formula	method	result
P6/mmm LaCu2(0001) on P2/c YTaO4(001)	r2SCAN+rVV10	shortest nearest-neighbor distance across the interface 2.27 Å; interfacial dipole -0.995 eV
Pt(100)/MgSiAs₂(001) stack	r2SCAN+rVV10	shortest nearest-neighbor distance across the interface 2.29 Å; interfacial dipole 0.662 eV
Fm-3m Cu(100) on I-42d AgInTe2(110)	r2SCAN+rVV10	shortest nearest-neighbor distance across the interface 2.60 Å; interfacial dipole 0.188 eV
TiAlN₂(001) [rock salt (100)]/BaI₂(100) stack	r2SCAN+rVV10	shortest nearest-neighbor distance across the interface 2.98 Å; interfacial dipole -1.56 eV
Mo(110)/RbNdO₂(10-14) stack, fit 2	r2SCAN+rVV10	shortest nearest-neighbor distance across the interface 1.98 Å; interfacial dipole 3.84 eV
hexagonal C(0001)/BaCO₃(100) stack	r2SCAN+rVV10	shortest nearest-neighbor distance across the interface 2.92 Å; interfacial dipole -0.432 eV
Mg(0001)/MgSiAs₂(110) stack	r2SCAN+rVV10	shortest nearest-neighbor distance across the interface 2.68 Å; interfacial dipole -0.440 eV
CsCuO(110)/Si(111) stack	r2SCAN+rVV10	shortest nearest-neighbor distance across the interface 3.70 Å
PdTe₂(0001)/cubic GeTe(111) stack	r2SCAN+rVV10	shortest nearest-neighbor distance across the interface 2.93 Å; interfacial dipole 0.213 eV
P6/mmm AlB2(10-12) on Pnma BiCuS2(001)	r2SCAN+rVV10	shortest nearest-neighbor distance across the interface 2.07 Å; interfacial dipole -1.19 eV
P-6m2 WC(10-11) on Cc Ga2Se3(010)	r2SCAN+rVV10	shortest nearest-neighbor distance across the interface 2.27 Å; interfacial dipole -0.303 eV
PrH₂(111)/PrSF(001) stack	r2SCAN+rVV10	shortest nearest-neighbor distance across the interface 2.27 Å; interfacial dipole -1.56 eV
Th(100)/cubic C(100) stack	r2SCAN+rVV10	shortest nearest-neighbor distance across the interface 2.50 Å; interfacial dipole -1.63 eV
hexagonal La(0001)/cubic ZnS(110) stack	r2SCAN+rVV10	shortest nearest-neighbor distance across the interface 2.71 Å; interfacial dipole -1.21 eV
Fm-3m Al(111) on R-3c GaF3(10-14), fit 2	r2SCAN+rVV10	shortest nearest-neighbor distance across the interface 1.76 Å; interfacial dipole -3.57 eV
P6/mmm LaGa2(10-12) on I-42d ZnSnSb2(100), fit 2	r2SCAN+rVV10	shortest nearest-neighbor distance across the interface 2.59 Å; interfacial dipole -1.98 eV
YCu₅(0001)/c-BN(111)B stack	r2SCAN+rVV10	shortest nearest-neighbor distance across the interface 1.99 Å; interfacial dipole -1.39 eV
NiB(111)/LiF(100) stack	r2SCAN+rVV10	shortest nearest-neighbor distance across the interface 2.71 Å; interfacial dipole 0.688 eV
HfN(100)/cubic GeTe(100) stack	r2SCAN+rVV10	shortest nearest-neighbor distance across the interface 2.93 Å; interfacial dipole -2.03 eV
Fm-3m Al(100) on Pa-3 RuTe2(100)	r2SCAN+rVV10	shortest nearest-neighbor distance across the interface 2.57 Å; interfacial dipole -0.00998 eV
Au(110)/Rb₂TeCl₆(110) stack	r2SCAN+rVV10	shortest nearest-neighbor distance across the interface 2.60 Å; interfacial dipole 0.627 eV
Pnma IrSi(101) on P3121 Te(10-10)	r2SCAN+rVV10	shortest nearest-neighbor distance across the interface 2.52 Å; interfacial dipole 0.629 eV
Re(0001)/BeSe(111)B stack, fit 2	r2SCAN+rVV10	shortest nearest-neighbor distance across the interface 2.35 Å; interfacial dipole 1.04 eV
Ta(110)/Sb₂TeSe₂(0001) stack, fit 2	r2SCAN+rVV10	shortest nearest-neighbor distance across the interface 2.71 Å
LaRh(010)/Ba₂CaWO₆(112) stack	r2SCAN+rVV10	shortest nearest-neighbor distance across the interface 2.49 Å; interfacial dipole 0.394 eV
Au(100)/NaHoS₂(10-14) stack, fit 2	r2SCAN+rVV10	shortest nearest-neighbor distance across the interface 2.57 Å; interfacial dipole 1.37 eV
TiSb₂(101)/BP(110) stack	r2SCAN+rVV10	shortest nearest-neighbor distance across the interface 2.39 Å; interfacial dipole -0.696 eV
Fm-3m YH2(111) on R-3m Sb2Te3(0001)	r2SCAN+rVV10	shortest nearest-neighbor distance across the interface 3.07 Å; interfacial dipole -1.36 eV
Cu(111)/Ca₂Si(100) stack, fit 2	r2SCAN+rVV10	shortest nearest-neighbor distance across the interface 2.41 Å; interfacial dipole 3.18 eV
TmTl(110)/ZnTe(110) stack	r2SCAN+rVV10	shortest nearest-neighbor distance across the interface 2.73 Å; interfacial dipole -0.428 eV
Ir₂Si(010)/triclinic HfZrO₄(001) [baddeleyite (001)] stack	r2SCAN+rVV10	shortest nearest-neighbor distance across the interface 1.74 Å; interfacial dipole 0.788 eV
Cu₃Al(001)/Ca₃BN₃(110) stack	r2SCAN+rVV10	shortest nearest-neighbor distance across the interface 1.89 Å; interfacial dipole 2.29 eV